crystal	symmetry	system	theory	remark	result
Au3GaSn	P21/m	(001) surface, 8.6 Å film	HSE06	doubtful: it includes the strain energy of another functional's geometry	surface energy per unit area 0.6 J/m^2
BaTaRuAs₂	I4̄m2	Ga-for-As substitution, 1 in every 10 substituted	r²SCAN+SOC	-	DOS within ~0.4 eV of EF 0.442 states/eV per atom